Computed values

Compound, Symmetry, Case, Functional, E_surf [J/m2]
HfTi2Mo3C6(01-18) slab, "R3m, #160", -, r2SCAN, 2.66
LiScCuAl(111) slab, "F-43m, #216", -, r2SCAN, 1.41
BaCuGe(100) slab, "P2_13, #198", -, r2SCAN+rVV10, 0.89
Ca7Mg2Sb2Te6(01-16) slab, "P-3m1, #164", -, r2SCAN+rVV10, 0.56
Ti2AlN, P63/mmc, (0001) surface, r2SCAN, 2.37
Ta4N3, R-3m, (10-17) surface, r2SCAN, 2.91
Os3Ir(001) slab, "Pmmn, #59", -, r2SCAN, 3.40
Nb7As2S14(010) slab, "P2_1, #4", another cut, r2SCAN, 0.18
BePdCl6(110) slab, "P1, #1", -, r2SCAN, 0.05
ReIrSi2(10-1) slab, "P2_1, #4", -, r2SCAN, 2.02
Ta3Ni4Si4(110) slab, "Immm, #71", no spin, r2SCAN, 2.20
CoNi2B(001) slab, "Pnma, #62", -, r2SCAN, 2.42